PtCu8 in I4/mmm, tetragonal by DFT-r2SCAN → cell volume per atom 11.9 Å³/atom
HgAl16Sn7O32(20-1) slab in Pm, monoclinic by DFT-r2SCAN (remark: may be polar) → surface energy σ 1.18 J/m2
BeB10C4 in C2, monoclinic by DFT-r2SCAN → modulus of rigidity 215 GPa, Young's modulus 491 GPa
beta-GaSe in P63/mmc, hexagonal by r²SCAN+rVV10 → theoretical density 5.02 g cm⁻³, energy relative to competing phases -90 meV/atom, cohesive energy of the solid 3.54 eV atom⁻¹; vs measured: density 5.03 g/cm³ (hexagonal)
NaTaPd6 in P4/mmm, tetragonal by DFT-r2SCAN → theoretical density 11.25 g cm⁻³, energy relative to competing phases 65 meV/atom, cohesive energy of the solid 4.48 eV atom⁻¹, density of states at the Fermi energy 0.49 per eV per atom
Zr35TaReAl17C18 in P3m1, trigonal by DFT-r2SCAN → density of states at the Fermi energy 0.385 per eV per atom
Ti16Ge5N12 in P-6m2, hexagonal by DFT-PBEsol → cell volume per atom 11.1 Å³/atom
Ra2Pa2O7 in Imma by DFT-r2SCAN → cell volume per atom 18.4 Å³/atom